Calculated properties

La2Pd2O5 [P42/m] | HSE06 | calculated E_g^dir: 3.01 eV | calculated energy gap including spin-orbit interaction: 2.87 eV | density: 7.54 g/cm³ | decomposition energy ΔE_d (compound minus competing phases): -56 meV per atom; vs experiment: density 7.555 g/cm³ (powder, X-ray)